Zr4IrPt in P4/mcc / r²SCAN / unscreened Drude plasma frequency ħω_p 2.52 eV / lowest bare plasma energy over all polarisations 2.42 eV / lowest plasmon energy 15.06 eV / LSPR quality factor −ε′/ε″ (λ = 633 nm) 0.24 / fraction of incident sunlight absorbed by an opaque specimen 38 % / visible light transmittance of a 10 nm film 24 %
La2Pt3Cu in Fmmm / r²SCAN / unscreened Drude plasma frequency ħω_p 3.26 eV / lowest bare plasma energy over all polarisations 3.20 eV / lowest plasmon energy 11.76 eV / fraction of incident sunlight absorbed by an opaque specimen 50 % / visible light transmittance of a 10 nm film 20 % / bandwidth of hyperbolic dispersion 0.00 eV
BiMg8Sn4 in Pm-3m / r²SCAN / unscreened Drude plasma frequency ħω_p 4.99 eV / lowest plasmon energy 12.10 eV / fraction of incident sunlight absorbed by an opaque specimen 43 % / visible light transmittance of a 10 nm film 17 % / mean ε2 over 800–2500 nm (interband only, no Drude term) 18
Sc3RhSi3 in C2/m / r²SCAN / unscreened Drude plasma frequency ħω_p 2.48 eV / lowest bare plasma energy over all polarisations 2.31 eV / lowest plasmon energy 17.00 eV / fraction of incident sunlight absorbed by an opaque specimen 50 % / visible light transmittance of a 10 nm film 30 % / bandwidth of hyperbolic dispersion 0.00 eV
Co2Sc6Si in Immm / r²SCAN / unscreened Drude plasma frequency ħω_p 1.60 eV / lowest bare plasma energy over all polarisations 1.14 eV / lowest plasmon energy 14.31 eV / fraction of incident sunlight absorbed by an opaque specimen 44 % / visible light transmittance of a 10 nm film 22 % / bandwidth of hyperbolic dispersion 0.00 eV
MoNb4Ti4 in I4/mmm / r²SCAN / unscreened Drude plasma frequency ħω_p 4.02 eV / lowest bare plasma energy over all polarisations 2.96 eV / lowest plasmon energy 10.99 eV / LSPR quality factor −ε′/ε″ (λ = 633 nm) 0.26 / fraction of incident sunlight absorbed by an opaque specimen 33 % / visible light transmittance of a 10 nm film 22 %
InRh2Zr in I4/mmm / r²SCAN / unscreened Drude plasma frequency ħω_p 4.52 eV / lowest bare plasma energy over all polarisations 1.92 eV / lowest plasmon energy 13.51 eV / fraction of incident sunlight absorbed by an opaque specimen 45 % / visible light transmittance of a 10 nm film 24 % / bandwidth of hyperbolic dispersion 0.00 eV
GaIn2Pd5 in Pbam / r²SCAN / unscreened Drude plasma frequency ħω_p 3.98 eV / lowest bare plasma energy over all polarisations 3.76 eV / LSPR quality factor −ε′/ε″ (λ = 633 nm) 0.59 / fraction of incident sunlight absorbed by an opaque specimen 35 % / visible light transmittance of a 10 nm film 32 % / bandwidth of hyperbolic dispersion 0.00 eV
NbW5 in Cmmm / r²SCAN / unscreened Drude plasma frequency ħω_p 6.84 eV / LSPR quality factor −ε′/ε″ (λ = 633 nm) 0.04 / fraction of incident sunlight absorbed by an opaque specimen 37 % / visible light transmittance of a 10 nm film 19 % / mean ε2 over 800–2500 nm (interband only, no Drude term) 28
CoNiSb4 in P2/m / r²SCAN / unscreened Drude plasma frequency ħω_p 3.99 eV / lowest bare plasma energy over all polarisations 2.96 eV / lowest plasmon energy 17.40 eV / fraction of incident sunlight absorbed by an opaque specimen 44 % / visible light transmittance of a 10 nm film 14 % / bandwidth of hyperbolic dispersion 0.00 eV
Ba3Co4Ge4 in I-43m / r²SCAN / unscreened Drude plasma frequency ħω_p 1.32 eV / lowest plasmon energy 11.97 eV / LSPR quality factor −ε′/ε″ (λ = 633 nm) 0.00 / fraction of incident sunlight absorbed by an opaque specimen 48 % / visible light transmittance of a 10 nm film 30 % / mean ε2 over 800–2500 nm (interband only, no Drude term) 33
As3CTe3Y8 in R-3m / r²SCAN+rVV10 / unscreened Drude plasma frequency ħω_p 2.81 eV / lowest bare plasma energy over all polarisations 2.03 eV / lowest plasmon energy 15.60 eV / fraction of incident sunlight absorbed by an opaque specimen 65 % / visible light transmittance of a 10 nm film 56 % / bandwidth of hyperbolic dispersion 0.00 eV
Ca2PtP in Amm2 / r²SCAN / unscreened Drude plasma frequency ħω_p 2.77 eV / lowest bare plasma energy over all polarisations 2.26 eV / lowest plasmon energy 12.99 eV / fraction of incident sunlight absorbed by an opaque specimen 62 % / visible light transmittance of a 10 nm film 38 % / bandwidth of hyperbolic dispersion 0.00 eV
Au2Ni in I4/mmm / r²SCAN / unscreened Drude plasma frequency ħω_p 5.24 eV / LSPR quality factor −ε′/ε″ (λ = 633 nm) 0.60 / fraction of incident sunlight absorbed by an opaque specimen 32 % / visible light transmittance of a 10 nm film 26 % / mean ε2 over 800–2500 nm (interband only, no Drude term) 46
Al2MgZr2 in P4/mbm / r²SCAN / unscreened Drude plasma frequency ħω_p 2.02 eV / lowest bare plasma energy over all polarisations 1.94 eV / lowest plasmon energy 15.06 eV / LSPR quality factor −ε′/ε″ (λ = 633 nm) 0.12 / fraction of incident sunlight absorbed by an opaque specimen 44 % / visible light transmittance of a 10 nm film 26 %
CuCr2PuO8 in Cmmm / r²SCAN+U / unscreened Drude plasma frequency ħω_p 0.96 eV / lowest bare plasma energy over all polarisations 0.79 eV / fraction of incident sunlight absorbed by an opaque specimen 71 % / visible light transmittance of a 10 nm film 56 % / bandwidth of hyperbolic dispersion 0.00 eV / mean ε2 over 800–2500 nm (interband only, no Drude term) 8.0
BHfN3Zr3 in Pm-3m / r²SCAN / unscreened Drude plasma frequency ħω_p 5.46 eV / lowest plasmon energy 16.22 eV / LSPR quality factor −ε′/ε″ (λ = 633 nm) 0.25 / fraction of incident sunlight absorbed by an opaque specimen 41 % / visible light transmittance of a 10 nm film 43 % / mean ε2 over 800–2500 nm (interband only, no Drude term) 27
C4O3Zr8 in C2/m / r²SCAN / unscreened Drude plasma frequency ħω_p 3.34 eV / lowest bare plasma energy over all polarisations 2.83 eV / lowest plasmon energy 16.60 eV / LSPR quality factor −ε′/ε″ (λ = 633 nm) 0.35 / fraction of incident sunlight absorbed by an opaque specimen 42 % / visible light transmittance of a 10 nm film 32 %
Y8GaP3Se4 in R-3m / r²SCAN / unscreened Drude plasma frequency ħω_p 3.37 eV / lowest bare plasma energy over all polarisations 3.17 eV / lowest plasmon energy 16.50 eV / fraction of incident sunlight absorbed by an opaque specimen 63 % / visible light transmittance of a 10 nm film 63 % / bandwidth of hyperbolic dispersion 0.00 eV
AlCa in Pmmn / r²SCAN / unscreened Drude plasma frequency ħω_p 2.14 eV / lowest bare plasma energy over all polarisations 1.68 eV / lowest plasmon energy 11.66 eV / LSPR quality factor −ε′/ε″ (λ = 633 nm) 0.28 / fraction of incident sunlight absorbed by an opaque specimen 41 % / visible light transmittance of a 10 nm film 27 %
Ag3BaGe in I4mm / r²SCAN / unscreened Drude plasma frequency ħω_p 3.43 eV / lowest bare plasma energy over all polarisations 3.21 eV / lowest plasmon energy 9.98 eV / LSPR quality factor −ε′/ε″ (λ = 633 nm) 0.05 / fraction of incident sunlight absorbed by an opaque specimen 45 % / visible light transmittance of a 10 nm film 24 %
Au2CaY2 in P4/mbm / r²SCAN / unscreened Drude plasma frequency ħω_p 2.91 eV / lowest bare plasma energy over all polarisations 2.82 eV / lowest plasmon energy 11.43 eV / LSPR quality factor −ε′/ε″ (λ = 633 nm) 0.76 / fraction of incident sunlight absorbed by an opaque specimen 37 % / visible light transmittance of a 10 nm film 39 %
Ga2Pt9Ta in P4/mmm / r²SCAN / unscreened Drude plasma frequency ħω_p 2.78 eV / fraction of incident sunlight absorbed by an opaque specimen 42 % / visible light transmittance of a 10 nm film 10 % / bandwidth of hyperbolic dispersion 0.00 eV / mean ε2 over 800–2500 nm (interband only, no Drude term) 28
BaMgAgAs2 in I-4m2 / r²SCAN / unscreened Drude plasma frequency ħω_p 3.13 eV / lowest bare plasma energy over all polarisations 2.80 eV / lowest plasmon energy 11.80 eV / fraction of incident sunlight absorbed by an opaque specimen 63 % / visible light transmittance of a 10 nm film 53 % / bandwidth of hyperbolic dispersion 0.00 eV
MgRhZn2 in P4/mmm / r²SCAN / unscreened Drude plasma frequency ħω_p 6.67 eV / lowest bare plasma energy over all polarisations 6.08 eV / lowest plasmon energy 15.16 eV / LSPR quality factor −ε′/ε″ (λ = 633 nm) 0.77 / fraction of incident sunlight absorbed by an opaque specimen 33 % / visible light transmittance of a 10 nm film 45 %
GaIr4La in P6/mmm / r²SCAN / unscreened Drude plasma frequency ħω_p 3.47 eV / lowest bare plasma energy over all polarisations 3.09 eV / lowest plasmon energy 13.40 eV / LSPR quality factor −ε′/ε″ (λ = 633 nm) 0.16 / fraction of incident sunlight absorbed by an opaque specimen 38 % / visible light transmittance of a 10 nm film 21 %
Li8PbSn2 in R-3m / r²SCAN / unscreened Drude plasma frequency ħω_p 4.13 eV / lowest bare plasma energy over all polarisations 2.91 eV / lowest plasmon energy 12.07 eV / fraction of incident sunlight absorbed by an opaque specimen 49 % / visible light transmittance of a 10 nm film 41 % / bandwidth of hyperbolic dispersion 0.00 eV
Y3Rh4P4 in Immm / r²SCAN / unscreened Drude plasma frequency ħω_p 2.79 eV / lowest bare plasma energy over all polarisations 1.90 eV / lowest plasmon energy 18.68 eV / fraction of incident sunlight absorbed by an opaque specimen 51 % / visible light transmittance of a 10 nm film 26 % / bandwidth of hyperbolic dispersion 0.00 eV
CSc3Se2 in C2/m / r²SCAN / unscreened Drude plasma frequency ħω_p 3.33 eV / lowest bare plasma energy over all polarisations 2.41 eV / lowest plasmon energy 1.24 eV / width of the transparency window above the plasmon 0.00 eV / fraction of incident sunlight absorbed by an opaque specimen 65 % / visible light transmittance of a 10 nm film 48 %
Ag2AuSr3 in Cmmm / r²SCAN / unscreened Drude plasma frequency ħω_p 5.41 eV / lowest bare plasma energy over all polarisations 5.27 eV / lowest plasmon energy 9.80 eV / LSPR quality factor −ε′/ε″ (λ = 633 nm) 0.06 / fraction of incident sunlight absorbed by an opaque specimen 39 % / visible light transmittance of a 10 nm film 44 %
Ga4Hf3 in Cmcm / r²SCAN / unscreened Drude plasma frequency ħω_p 3.59 eV / lowest bare plasma energy over all polarisations 3.51 eV / lowest plasmon energy 16.00 eV / fraction of incident sunlight absorbed by an opaque specimen 48 % / visible light transmittance of a 10 nm film 24 % / bandwidth of hyperbolic dispersion 0.00 eV
Y2Au3Si in Fmmm / r²SCAN / unscreened Drude plasma frequency ħω_p 3.84 eV / lowest bare plasma energy over all polarisations 3.07 eV / lowest plasmon energy 12.90 eV / LSPR quality factor −ε′/ε″ (λ = 633 nm) 0.51 / fraction of incident sunlight absorbed by an opaque specimen 40 % / visible light transmittance of a 10 nm film 41 %